one H2 molecule on free-standing monolayer 1H-WS2 with two S vacancies, one in each face and as close as they can be, dissociated and chemisorbed by HSE06-D3(BJ) on r2SCAN+rVV10 geometries (remark: one such state, which may not be the lowest) → calculated band gap at Γ for a periodic sheet of 79 atoms 1.25 eV
Cu2O(100) model of the Cu native oxide, with 5.6 bridging OH sites per nm², bis(cyclopentadienyl)cobalt adsorbed, simulation cell cross-section 1.43 nm² by r2SCAN+rVV10 (remark: not checked against measurements) → molecular ΔE_ads (negative for binding) -0.79 eV